amorphous multicomponent oxide with In, Ga and Zn cations in a mole ratio of 4:1:1, O atom (bonded to 2 In and 1 Ga; 3.12 Å from the defect) at an O vacancy holding one H (charge +1; as H on metal; the missing O was bonded to 3 In and 1 Ga; nearest metals In at 2.2 Å, In at 2.2 Å, In at 2.3 Å, Ga at 2.4 Å and In at 3.1 Å) / r2SCAN (remark: not checked against measurements; a learned potential made the glass; without the cell's charged background, about 0.2 eV higher per unit of positive charge; with the core hole its sign may differ) / initial-state O 1s binding energy relative to the average for oxygen in the defect-free film: -0.07 eV / defect-induced initial-state shift in the O 1s binding energy of the same atom: 0.12 eV
gaseous SbCl2Br, name: bromodichloroantimony / ωB97M-V//ωB97X-D3(BJ) / energy change of the cation on relaxation from the neutral geometry: -0.29 eV / E(anion, optimized) − E(anion, neutral geometry): -1.53 eV